{"formula": "ZnZrNb2O8", "sg": "P2", "xc": "r2SCAN meta-GGA", "effective mass of electrons [m₀]": 2.70}
{"formula": "Mn3Fe2O8", "sg": "Pmn21", "xc": "r2SCAN+U", "effective mass of electrons [m₀]": 3.10}
{"formula": "silver metasilicate", "sg": "P2_12_12_1", "xc": "r2SCAN meta-GGA", "effective mass of electrons [m₀]": 0.51}
{"formula": "ZnSb2F8", "sg": "C2/m", "xc": "r2SCAN+rVV10", "effective mass of electrons [m₀]": 1.10}
{"formula": "AgCu4F7", "sg": "Imm2", "xc": "r2SCAN meta-GGA", "effective mass of electrons [m₀]": 8.80}
{"formula": "K3BiAs6Se12", "sg": "P-3", "xc": "r2SCAN+rVV10", "effective mass of electrons [m₀]": 0.50}
{"formula": "KFe2Mo2O10H3", "sg": "C2/m", "xc": "r2SCAN+U", "effective mass of electrons [m₀]": 4.70}
{"formula": "Ca2AuBi", "sg": "Fm-3m", "xc": "r2SCAN+rVV10", "effective mass of electrons [m₀]": 0.21}
{"formula": "K3La3TiS8", "sg": "R-3m", "xc": "r2SCAN+rVV10", "effective mass of electrons [m₀]": 1.80}
{"formula": "RbMn2Br6", "sg": "C2/m", "xc": "r2SCAN+U+rVV10", "effective mass of electrons [m₀]": 30.00}
{"formula": "Na3PaS4", "sg": "P2/c", "xc": "r2SCAN meta-GGA", "effective mass of electrons [m₀]": 19.00}
{"formula": "RaPoO3", "sg": "P2_1/m", "xc": "r2SCAN+rVV10", "effective mass of electrons [m₀]": 1.40}
{"formula": "Zn2PdF8", "sg": "C2/m", "xc": "r2SCAN meta-GGA", "effective mass of electrons [m₀]": 3.90}
{"formula": "Ba5In2P6", "sg": "Pbam", "xc": "r2SCAN+rVV10", "effective mass of electrons [m₀]": 0.44}
{"formula": "NaCuHfS3", "sg": "P21/m", "xc": "r2SCAN meta-GGA", "effective mass of electrons [m₀]": 0.65}
{"formula": "Ca5P8", "sg": "C2/m", "xc": "r2SCAN meta-GGA", "effective mass of electrons [m₀]": 0.55}
{"formula": "K2Ge(IO3)6", "sg": "R-3", "xc": "r2SCAN meta-GGA", "effective mass of electrons [m₀]": 1.30}
{"formula": "SrGeN2", "sg": "P2_1/c", "xc": "r2SCAN meta-GGA", "effective mass of electrons [m₀]": 0.33}
{"formula": "RbFeH4", "sg": "C2/m", "xc": "r2SCAN meta-GGA", "effective mass of electrons [m₀]": 1.90}
{"formula": "Na4Tb3BiS8", "sg": "R-3m", "xc": "r2SCAN meta-GGA", "effective mass of electrons [m₀]": 0.70}
{"formula": "PbHoInBr6", "sg": "P-31c", "xc": "r2SCAN+rVV10", "effective mass of electrons [m₀]": 1.20}
{"formula": "CdGaAsS", "sg": "R3m", "xc": "r2SCAN meta-GGA", "effective mass of electrons [m₀]": 0.08}
{"formula": "monoclinic bismuth chromite", "xc": "r2SCAN+U", "effective mass of electrons [m₀]": 0.40}
{"formula": "nickel fluoride", "sg": "Pbcn", "xc": "r2SCAN+U", "effective mass of electrons [m₀]": 4.80}
{"formula": "Ca2In2S5", "sg": "P-3m1", "xc": "r2SCAN+rVV10", "effective mass of electrons [m₀]": 0.25}
{"formula": "K2NbCl4F2", "sg": "C2/m", "xc": "r2SCAN+rVV10", "effective mass of electrons [m₀]": 12.00}
{"formula": "BaSrCuO3", "sg": "Imm2", "xc": "r2SCAN meta-GGA", "effective mass of electrons [m₀]": 1.60}
{"formula": "PrHoH2Br4", "sg": "P-6m2", "xc": "r2SCAN+rVV10", "effective mass of electrons [m₀]": 2.90}
{"formula": "C11H8AgN5O3", "sg": "P-1", "xc": "r2SCAN+rVV10", "effective mass of electrons [m₀]": 5.40}
{"formula": "Cs2Pa3IrO12", "sg": "C2/m", "xc": "r2SCAN meta-GGA", "effective mass of electrons [m₀]": 4.90}
{"formula": "MnNbO3", "sg": "P-1", "xc": "r2SCAN+U", "effective mass of electrons [m₀]": 2.20}
{"formula": "SrCaCrNbO6", "sg": "Pc", "xc": "r2SCAN+U", "effective mass of electrons [m₀]": 1.50}